Si(100)(2×1) with 0.5 ML OH and 0.5 ML H paired on each dimer, with OH confined to one side of the row, Br atom (in HBr; bonded to H; accepting an H bond from O) of reacted HBr (split into Br (with no bond to the surface) and H (on O)), at a coverage of 0.85/nm² / HSE06 ΔSCF on r²SCAN+rVV10 geometries (remark: not checked against measurements; other products may be lower) / core-level Br 3d5/2 binding-energy shift (relative to Br bonded to H in gaseous HBr) -4.59 eV